Q: What does r2SCAN+rVV10 give for the etch step (*O)SiF3 + Cl2(g) → *OCl + SiClF3(g) (Cl2 breaking the last Si-O back bond; once the site has reacted with 1 HF) on a-SiO₂ (4.1 OH/nm²) (Si site with initial Si-F bond lengths of 1.56, 1.57 and 1.58 Å and Si-O of 1.59 Å, cleavage of the 1.59 Å bond, 1.45 nm² surface cell) (remark: one patch of a glass that a learned potential made; one site of one small amorphous model; the surface is metastable, as it has a lower form)?
A: The ZPE correction to the activation energy from the adsorbed state is -0.02 eV, the zero-point vibrational energy (ZPVE) contribution to the transition state energy relative to isolated reactants is -0.01 eV, the ZPE correction to E_ads (before reaction) is 0.02 eV and the zero-point contribution to ΔE_rxn from separated reactants to separated products is -0.02 eV.

Q: What does r2SCAN+rVV10 give for the etch step (*N)3Si(NH2) + HF(g) + NH3(g) → (*N)3SiF + NH3(g) + NH3(g) (HF replacing NH2, with NH3 as the proton's relay) on NH₂/NH-terminated β-Si₃N₄(10-10) (4.5 NH₂/nm², 4.5 NH/nm²) (cell area 1.32 nm²)?
A: The ZPE correction to the activation energy from the adsorbed state is -0.03 eV.

Task: estimate the r2SCAN+rVV10 result for the etch step (*Ge)2(*GeH)Ge(OH) + HCl(g) → (*Ge)2GeCl(OH) + *GeH2 (HCl breaking the Ge-Ge dimer bond) on Ge(100)-(2×1) surface with one OH and one H per dimer (all OH on the same side of the dimer row) (Ge site (starting bonds O 1.80, Ge 2.44, Ge 2.45, Ge 2.51 Å) whose 2.51 Å bond is broken, cell area 1.28 nm²) (remark: a proton is already shared or passed in the adsorbed state).
Answer: ZPE correction to the activation energy from the adsorbed state -0.15 eV and ZPE correction to E_ads (before reaction) 0.13 eV

Q: What does r2SCAN+rVV10 give for the reaction O-H* + Sn(iPr)(NMe2)3 → O-Sn(iPr)(NMe2)2* + HNMe2 (first ligand exchange) on hydroxylated α-Al2O3(0001), with 15.3 bridging OH per nm² (1.37 nm² cell) (remark: the saddle may be that of another motion)?
A: The zero-point energy correction to the activation barrier from the adsorbed state is 0.01 eV and the ZPE contribution to the barrier height measured from the separated reactants is 0.01 eV.